DFT results

transition-state theory on HSE06-D3(BJ)//r2SCAN+rVV10 run on β-Si3N4(0001) with 6.0 NH2 and 6.0 NH per nm², reaction N-TaCl4* + N2H4 → N-TaCl3(NHNH2)* + HCl (co-reactant's ligand exchange; following N-H* + TaCl5 → N-TaCl4* + HCl; the grafted Ta is bonded to one N of the surface; one surface proton has also moved), 1.50 nm² cell (remark: r2SCAN+rVV10 missed its lab check on barriers; a higher saddle may lie on the way; other bonds change too; the products lie above the transition state) finished: log10 of the rate constant of crossing the barrier in s⁻¹ (from the adsorbed state, 400 °C) = 2.0
transition-state theory on HSE06-D3(BJ)//r2SCAN+rVV10 run on amorphous SiO2 with 4.1 OH groups per square nanometer, reaction O-H* + O-VCl3* → (O)2VCl2* + HCl (later ligand exchange; following O-H* + VCl4 → O-VCl3* + HCl; the grafted V is bonded to one O and one OH of the surface), 1.45 nm² cell (remark: r2SCAN+rVV10 missed its lab check on barriers; one patch of a glass that a learned potential made) finished: log10 of the rate constant of crossing the barrier in s⁻¹ (100 °C) = 2.7, log10 of the rate constant of crossing the barrier in s⁻¹ (200 °C) = 4.8, log10 of the rate constant of crossing the barrier in s⁻¹ (300 °C) = 6.2, log10 of the rate constant of crossing the barrier in s⁻¹ (400 °C) = 7.1